First-principles data

With DFT-r2SCAN, we obtain for cubic palladium platinum boride (Pd$_{2}$Pt$_{6}$B) in Fm$\bar{3}$m a nearest neighbours (Pt–B) of 2.08 Å and a nearest neighbours (Pd–Pt) of 2.85 Å. With DFT-r2SCAN, we obtain for tetragonal Hf-Rh-In compound Hf$_{2}$RhIn in P4/mmm a nearest neighbours (Hf–Rh) of 2.81 Å and a nearest neighbours (In–In) of 3.06 Å.